Calculated properties

tetragonal strontium aluminum tin oxide (SrAl2SnO6) in P4/mmm; rigid-ion Morse (force field); bulk modulus 196 GPa
monoclinic C4H4As8 in P2_1/c; DD-RSH-CAM (remark: doubtful); calculated smallest direct gap 0.938 eV
orthorhombic AlAs2In4P3 in Imm2; DFT-LDA; energy of formation -0.3 eV/atom
monoclinic intermetallic MnIrZn4 in C2/m, +1% uniaxial strain along [100]; GGA-PBEsol; volume 13 Å³/atom
monoclinic strontium lead telluride (SrPb5Te6) in C2/m; HSE06 hybrid DFT; calculated smallest direct gap 1.555 eV; hole mass (harmonic mean over directions) 0.198 m_e
VPd6In in P4/mmm, at 2.5 GPa; r2SCAN meta-GGA; volume 15 Å³/atom
orthorhombic Ba2BiO9Pb2Sc in Cmmm; HSE06 hybrid DFT; energy of formation -1.8 eV/atom
tetragonal lead cadmium hydride (Pb2CdH6) in I4/mmm; r2SCAN meta-GGA; volume 13 Å³/atom
hexagonal WTe2 (tungsten telluride) in P-6m2, -1.5% biaxial strain in the (0001) plane; HSE06 hybrid DFT; calculated band gap 1.3 eV; vs observed: WTe2 (1T', 6-layer polytype): band gap 0.06 eV (quantum spin Hall monolayer on bilayer graphene/6H-SiC, scanning tunneling spectroscopy)
orthorhombic gold copper gallium sulfide (AuCu2GaS4) in Fmm2; GGA-PBEsol; volume 19 Å³/atom
orthorhombic AsCu3S3Se in Amm2; r2SCAN meta-GGA; volume 19 Å³/atom
orthorhombic intermetallic Pd3Cu3Au2 in Cmmm, +2% biaxial strain in the (001) plane; EAM (force field); energy relative to the unstrained cell 3.386 meV/atom; mean in-plane stress, positive in tension 1.740 GPa
trigonal Co6Ge2NiSi2 in P3m1; SCAN; net moment 0.6 μB/atom
tetragonal Ca3Cl2Fe2O4 in I4/mmm; GGA-PBEsol; lowest optical phonon at the zone centre (negative if imaginary) 101.6 cm⁻¹
tetragonal silver indium aluminum selenide (Ag3InAl2Se6) in I-4; B3PW91; calculated band gap 2.0 eV
trigonal zirconium tin platinum sulfide (ZrSnPtS6) in P3m1, +1% biaxial strain in the (0001) plane; HSE06+D3; lattice constant a 3.641 Å; lattice constant c 17.16 Å; density 5.034 g/cm³; mean distance to the nearest neighbour 2.501 Å; shortest distance from Sn to its first shell of neighbours 2.555 Å; longest distance from Sn to its first shell of neighbours 2.555 Å
double perovskite La2LiO6Ru, -1% uniaxial strain along [100]; GGA-PBEsol; calculated band gap 0.2 eV
Li3AgI4 in Amm2; rev-vdW-DF2 (remark: doubtful: it includes the strain energy of another functional's geometry); energy of formation -1.2 eV/atom
cubic intermetallic ZnPd2Ag in Fm-3m; AM05; density of states within about 0.2 eV of the Fermi level 0.185 states/eV per atom; mean Fermi velocity 9.604 10⁵ m/s
orthorhombic silver mercury indium selenide (AgHg2InSe4) in Ama2; r2SCAN meta-GGA; energy relative to the I-42m order 6.084 meV/atom
W3Ag2Ni in P4/mmm; PET-OMat-S (machine-learned potential); bulk modulus 197 GPa
tetragonal magnesium mercury tin phosphide (MgHgSn2P4) in I-4; MS-PBEl; mean electron mass 0.08 m_e
trigonal cadmium platinum fluoride (CdPtF6) in P-31c; GGA-PBEsol; lowest optical phonon at the zone centre (negative if imaginary) 68.27 cm⁻¹
tetragonal intermetallic AlIrLi2 in I4/mmm; LAK; calculated band gap 0.0 eV
orthorhombic intermetallic SrIrNi in Imma, +0.8% uniaxial strain along [100]; GGA-PBEsol; density of states within about 0.2 eV of the Fermi level 0.735 states/eV per atom; energy relative to the unstrained cell 0.675 meV/atom; uniaxial stress, positive in tension 1.201 GPa
wolframite indium niobate, +1.6% uniaxial strain along [100]; r2SCAN meta-GGA (remark: doubtful); mean electron mass 1.12 m_e
tetragonal intermetallic NdCuSn3 in I4mm; LDA+U (remark: not the ground state; doubtful: the cell isn't fully relaxed); net moment 0.8 μB/atom
C15b Cu4MgSn, -2.25% uniaxial strain along [001], other dimensions held; r2SCAN meta-GGA; mean distance to the nearest neighbour 2.572 Å; shortest distance from Cu to its first shell of neighbours 2.436 Å; longest distance from Cu to its first shell of neighbours 2.486 Å
trigonal vanadium molybdenum oxide (V2MoO6) in P-31m; PBEsol+U; net moment 0.4 μB/atom
PtNi2Al4 in R-3m; SevenNet-l3i5 (machine-learned potential) (remark: without LO-TO splitting); top optical phonon 332 cm-1
Hf4ZnGaN2 in P-6m2, +2% uniaxial strain along [11-20]; GGA-PBEsol; density of states within about 0.2 eV of the Fermi level 0.305 states/eV per atom; energy relative to the unstrained cell 4.169 meV/atom; uniaxial stress, positive in tension 4.590 GPa
monoclinic indium aluminum selenide (InAlSe2) in Cm; GGA-PBEsol; calculated smallest direct gap 0.527 eV